DFT results

| compound | space group | system | method | result |
|---|---|---|---|---|
| orthorhombic AuC₄N₃ | Ima2 | - | HSE06+D3 | volume 17 Å³/atom |
| triclinic MgGa₂Se₂STe | P1 | - | r2SCAN | electron effective mass 0.23 mₑ |
| MgHfPtZn | F-43m | -0.75% biaxial strain in the (001) plane | HSE12s | lowest zone-center optical phonon frequency (negative if imaginary) 93.06 1/cm |
| TiAuIn2 | P4/mmm | - | HSE12s+SOC | calculated energy gap 0.0 eV |